monoclinic ZnC₂Se₂ (Pc), +1.2% (010) biaxial strain
functional: PET-MAD-S 1.6 (machine-learned potential)
average volume per atom: 16 A^3/atom

tetragonal Ga₄P₂AsSb (I-4), (110) in-plane biaxial strain of +1.6%, no out-of-plane cell relaxation
functional: PET-MAD-S 1.6+D3(BJ) (machine-learned potential)
strain energy per atom: 6.117 meV/atom
⟨σ∥⟩ (tension positive): 2.571 GPa

orthorhombic Ag-Ga compound AgGa₃ (Cmmm)
functional: SevenNet-l3i5 (machine-learned potential)
remark: doubtful: it relaxed to a cell whose proportions differ from the given one's by over 8%
lowest zone-center optical phonon frequency (negative if imaginary): -26.31 cm-1

WMo3Si8 (C2/m), -0.8% biaxial strain in the (001) plane
functional: r²SCAN
largest Si–ligand distance in the first coordination shell: 2.627 Å
strain component in the direction normal to (001): 0.356 %